Computed values

Task: estimate the PBEsol result for monoclinic Pb<sub>9</sub>Te<sub>2</sub>Se (#12) (remark: doubtful: it relaxed to a cell whose proportions differ from the given one's by over 8%; without LO-TO splitting).
Answer: highest zone-center phonon frequency 130 cm⁻¹